Q: What does DD-r2SCANH give for Ca2KO6I (R3, rhombohedral)?
A: The computed largest eigenvalue gap in the neighborhood of the Fermi level is 6.331 eV and the computed energy of the lowest unoccupied state relative to the highest occupied state is 6.331 eV.

Q: What does r2SCAN give for a (11-20) slab of PbGaIO6 (P312, trigonal) (film thickness 7.8 Å)?
A: The surface energy per unit area is 1.1 J/m2.

Q: What does r2SCAN give for Cl substituting for N in InN (F-43m) (1 in 16) (remark: doubtful: the moment doesn't fit the electron count, so bands are partly filled on this k-mesh)?
A: The computed energy of the lowest unoccupied state relative to the highest occupied state is 0.000 eV.

Task: estimate the GFN1-xTB (tight binding) result for Mo3TaSe8 (Imm2, orthorhombic) (remark: doubtful: it relaxed to a cell whose proportions differ from the given one's by over 8%).
Answer: electronic DOS in a window of about ±0.4 eV centered on the Fermi energy 0.400 states/eV per atom

Q: What does PBEsol give for BaLaTi2O6 (P4/mmm)?
A: The electronic DOS in a window of about ±0.4 eV centered on the Fermi energy is 0.259 states/eV per atom.

Task: estimate the LDA result for a (100) slab of CuRhTi6 (I4/mmm, tetragonal) (film thickness 8.5 Å) (remark: doubtful: it includes the strain energy of another functional's geometry).
Answer: surface energy per unit area 2.3 J/m2

Task: estimate the r2SCAN+D3(BJ)-ATM result for a neutral Se monovacancy (VSe) (site 1 of 4) in a sheet of ordered In0.875Ga0.125Se (32 atoms/cell) (remark: doubtful).
Answer: electron affinity 4.6 eV

Q: What does TM give for an Au substitutional on Ni (AuNi) (next to 4 Ni, 4 Pd and 4 Pt) in Ni4Pd2PtFe (Pmmm, orthorhombic) (1 of 16 replaced) (remark: doubtful: it includes the strain energy of another functional's geometry)?
A: The substitution energy E_sub is 0.3 eV.

Task: estimate the SG4 result for the (10-10) surface of ZrCu2Ga (P63/mmc) (7.2 Å film) (remark: doubtful: it includes the strain energy of another functional's geometry).
Answer: surface energy per unit area 2.3 J/m2

Task: estimate the HSE06 result for a Ti substitutional on Ru (TiRu) in CsCl-type ruthenium monoaluminide (1 of 16 replaced) (remark: doubtful: it includes the strain energy of another functional's geometry).
Answer: substitution energy E_sub -0.5 eV

Q: What does r2SCAN give for a (10-11) slab of In6Cu7 (R-3m, rhombohedral) (film thickness 4.4 Å)?
A: The surface energy per unit area is 0.8 J/m2.

Q: What does rev-vdW-DF2 give for a 2D slab of ordered SnS0.4Se1.6 (C2/m, monoclinic) (thickness of 2 layers)?
A: The harmonic mean of the directional hole effective masses is 0.347 m₀.

Q: What does vdW-DF3-opt1 give for a (11-20) slab of ZnCaPH (R-3m, rhombohedral) (film thickness 9.9 Å)?
A: The electron affinity is 3.1 eV.

Q: What does r2SCAN+D3(BJ) give for As8Se3 (R-3m)?
A: The electronic DOS in a window of about ±0.4 eV centered on the Fermi energy is 0.102 states/eV per atom.

Q: What does rev-vdW-DF2 give for Au2NiLa (Cmcm, orthorhombic) (remark: doubtful: it includes the strain energy of another functional's geometry)?
A: The ΔH_f is -0.6 eV/atom.

Q: What does LDA give for MoAs (P-6m2)?
A: The electronic DOS in a window of about ±0.4 eV centered on the Fermi energy is 0.498 states/eV per atom.